{"compound": "Ag9Zn2Al", "space_group": "P4/mmm, no. 123", "method": "r²SCAN", "remark": "metallic, and in good metals electrons carry most of the heat", "bulk over shear modulus": 3.57, "longitudinal sound speed [km/s]": 3.94, "transverse sound speed [km/s]": 1.78, "mean sound speed [km/s]": 2.00, "Debye temperature [K]": 234, "minimum lattice thermal conductivity [W/(m K)]": 0.64}
{"compound": "Pt2GaGe", "space_group": "Pmmn, no. 59", "method": "r²SCAN", "mean Bader charge (Pt) [e]": -0.74, "mean Bader charge (Ga) [e]": 0.79, "mean Bader charge (Ge) [e]": 0.70}
{"compound": "LiYCdCl6", "space_group": "P-31c, no. 163", "method": "r2SCAN+rVV10", "volume [Å³/atom]": 24.2}
{"compound": "SrNiCuGe", "space_group": "R3m, no. 160", "method": "r²SCAN", "quadrupole coupling size (Ni) [MHz]": 14.6, "highest NQR line (Ni) [MHz]": 7.32, "field gradient Vzz (Cu) [×10²¹ V/m²]": 7.52, "field gradient's asymmetry (Cu)": 0.00, "quadrupole coupling size (Cu) [MHz]": 40.0, "highest NQR line (Cu) [MHz]": 20.0}